Calculated properties

Task: estimate the B2GP-PLYP-D3(BJ)//ωB97X-D3(BJ) result for gaseous ReO2(OH) (name: hydroxodioxorhenium) (remark: not checked against measurements).
Answer: first adiabatic ionization energy 9.38 eV, electron affinity (vertical) 1.04 eV, electron affinity E(optimized neutral) − E(optimized anion) 1.69 eV and anion VDE 2.28 eV

Q: What does PBEsol ΔSCF on r2SCAN+rVV10 geometries give for a surface Ru atom (bonded to 6 Al and 4 Ru, and to N of the adsorbate; 0.1 Å above the adsorbate-free surface's top heavy atom) beside reacted Sn(NMe2)4 (split into C6H18N3Sn (on Al and Ru) and C2H6N (on Al and Ru)) on pristine RuAl (110) facet (coverage 1.00 per nm²) (remark: its lab check passed, but had no case like this; its calibration, in a metal, may not carry over; other products may be lower)?
A: The Ru 3d5/2 core-level binding energy (CLBE, Fermi-level reference, aligned to one measured peak) is 278.75 eV.

Q: What does r2SCAN with spin–orbit coupling + Boltzmann transport with a constant mean free path give for PtCu₃ intermetallic (Pm3̄m, #221) (r2SCAN structure) (remark: the same calculation in r2SCAN missed its lab check; the mean Hall coefficient's sign depends on the scattering that is assumed)?
A: The ordinary R_H at 295 K (low-field limit, negative if electron-like) is 0.425 ×10⁻¹⁰ m³/C.

Q: What does HSE06 ΔSCF on r2SCAN+rVV10 geometries give for an F atom (bonded to Zr of the surface) of reacted ClF3 (split into ClF (on O and Zr) and 2 × F (on Zr)) on bare, unpassivated (1̄11) surface of the monoclinic polymorph of ZrO₂ (coverage 0.75 per nm²) (remark: its lab check passed, but had no case like this; other products may be lower)?
A: The F 1s core-level binding energy (CLBE, from the surface's pre-adsorption vacuum level, aligned to one measured peak) is 688.66 eV.

Q: What does r2SCAN+rVV10 give for the etch step *AlF2 + *F → AlF3(g) (the Al is an adatom, and takes F from the terrace) on NiAl(110) at a terrace F density of 9.7 per nm² (0.92 nm² cell) (remark: not checked against measurements; other bonds change too)?
A: The transition-state energy relative to the initial state of the path is 0.12 eV, the activation energy of the reverse reaction, measured from the adsorbed products is 0.30 eV and the effective barrier including desorption, defined as the largest rise from any state to a later state is 2.35 eV.

Task: estimate the CCSD(T)//ωB97X-D3(BJ) result for the gas-phase dissociative ionization e⁻ + 1-C4H8 → allyl⁺ + CH3 + 2 e⁻ (parent molecule: 1-butene, allyl: allyl radical).
Answer: 0 K thermochemical threshold energy 11.25 eV

Task: estimate the r2SCAN+rVV10//rev-vdW-DF2 result for the elementary step CCCHO* + * → CCCO* + H* on Rh(211) (remark: the same calculation in rev-vdW-DF2 missed its lab check; the slab's lower magnetic state isn't used).
Answer: activation energy (E_a) relative to the adsorbed reactant state 0.47 eV

Task: estimate the detailed balance with unit sticking on RPBE//rev-vdW-DF2 result for the CH₃I/Mo(110) adsorption system (remark: the same calculation in rev-vdW-DF2 missed its lab check on binding energies).
Answer: common logarithm of the desorption rate coefficient k_des in s⁻¹ at 200 °C 9.6, common logarithm of the desorption rate coefficient k_des in s⁻¹ at 300 °C 10.5 and common logarithm of the desorption rate coefficient k_des in s⁻¹ at 400 °C 11.1

Task: estimate the r2SCAN+rVV10 result for one H₂S molecule on free-standing nanoporous monolayer h-BN (one six-atom ring removed, 6 rim atoms each terminated by one H) (at the transition state for passing through) (remark: within the noise).
Answer: wavenumber of the imaginary mode along the path with the sheet atoms held in place 33 cm⁻¹

Q: What does B2GP-PLYP-D3(BJ)//ωB97X-D3(BJ) give for the reaction OsOF₂(g) + e⁻ → OsF₂⁺(g) + O(g) + 2e⁻ (remark: not checked against measurements)?
A: The 0 K thermochemical threshold energy is 15.76 eV.

Task: estimate the DFT (r2SCAN) result for an O self-interstitial in bixbyite yttrium sesquioxide (charge 0, atom: O with 1 O at 1.48 Å and 3 Y at 2.21 to 2.43 Å, part of the defect).
Answer: ground-state Bader charge of O -0.73 e and Bader charge difference Δq of O (defective minus pristine crystal) 0.74 e

Task: estimate the HSE06-D3(BJ)//r2SCAN+rVV10 with a ωB97M-V cluster correction result for the etch step (*O)3Si(SH) + HF(g) → (*O)2SiF(SH) + *OH (HF breaking the Si-O back bond) on α-cristobalite SiO2(101) with 4.9 single silanols per nm² (1.63 nm² cell) (remark: not checked against measurements).
Answer: reactant adsorption energy (negative if bound) -0.53 eV and reaction energy ΔE_r (product relative to isolated reactants) 0.63 eV